DFT results

## Pb2CrReO6 [Fm-3m]
PBEsol results
remark: doubtful
formation energy per atom: -1.50 eV per atom

## HfVSnS6 [Cm], 2D sheet, 1 layer thick
PET-OMat-S+D3(BJ) (machine-learned potential) results
formation energy per atom: -0.90 eV per atom

## SnTiNb2S8 [Cm], sheet, 1 layer
optPBE-vdW results
remark: doubtful: it includes the strain energy of another functional's geometry
formation energy per atom: -0.97 eV per atom

## KNaCa2Br6 [R3]
LDA results
formation energy per atom: -2.16 eV per atom

## Ti4WGe3 [I4/mcm]
PET-OMAD-S (machine-learned potential) results
formation energy per atom: -0.64 eV per atom

## TaNb4Ti2C7 [R-3m]
r2SCAN+rVV10+SOC results
formation energy per atom: -0.82 eV per atom

## Sr3As2 [Immm]
r2SCAN+rVV10 results
formation energy per atom: -1.23 eV per atom
measured: Sr3As2 (phase not stated): formation enthalpy -147.3 kcal/mol (298 K)

## MnCoFe2Pd6Ni6 [I4mm]
PET-OMat-S (machine-learned potential) results
formation energy per atom: -0.06 eV per atom

## Ti5Mo [P-1]
MACE-MPA-0 (machine-learned potential) results
formation energy per atom: -0.03 eV per atom

## Ag6Cd2HgSn3S6Se6 [P1]
PET-OMAD-S (machine-learned potential) results
formation energy per atom: -0.26 eV per atom

## SrSn2Te3 [Pmc21]
HSE06 results
formation energy per atom: -0.75 eV per atom

## AlInCu [Ima2]
HSE06 results
remark: doubtful: it includes the strain energy of another functional's geometry
formation energy per atom: -0.03 eV per atom

## ordered PtSe0.125S0.875 [P1]
PET-OMat-S (machine-learned potential) results
formation energy per atom: -0.38 eV per atom

## ordered Cd0.75Hg0.25S0.5Se0.25Te0.25 [Amm2]
PBEsol results
formation energy per atom: -0.42 eV per atom

## CaScCu2Ge2 [P-3m1]
SevenNet-0 (machine-learned potential) results
formation energy per atom: -0.61 eV per atom

## Au2Cu [Pnma]
WC results
formation energy per atom: -0.02 eV per atom